Calculated properties

Calculations on InAuAg₂ (space group P4/mmm, #123) with HSE06 (remark: without LO-TO splitting) yield a highest zone-center phonon frequency of 143 cm-1.
In experiments on K0.5Rb0.5Cl (alloy, rock salt, Fm-3m), the Poisson's ratio is 0.288 (300 K, Hill average from single-crystal constants, resonance), the longitudinal speed of sound is 3.393 km/s (300 K, Hill average from single-crystal constants, resonance), the transverse speed of sound is 1.851 km/s (300 K, Hill average from single-crystal constants, resonance) and the Debye temperature is 191 K (300 K, from elastic constants, Hill average from single-crystal constants, resonance). Calculations on KRbCl₂ (space group Fm-3m, #225) with LDA yield an elastic constant C44 of 11.10 GPa, a Poisson's ratio (Hill average) of 0.278, a longitudinal speed of sound in a polycrystal of 3.873 km/s, a transverse speed of sound in a polycrystal of 2.146 km/s and an elastic Debye temperature of 241.3 K.